First-principles data

| Crystal | Space group | System | Functional | Sc Bader charge [e] | Sc site moment, m(Sc) [μ_B] | Relaxation volume [Å³] | Minimum Sc-Si distance [Å] | Minimum Sc-Ti distance [Å] |
|---|---|---|---|---|---|---|---|---|
| titanium monosilicide (TiSi) | Pnma, No. 62 | substitutional scandium on the silicon site (Sc_Si) | r²SCAN | 0.97 | 0 | 11.0 | 2.58 | 2.59 |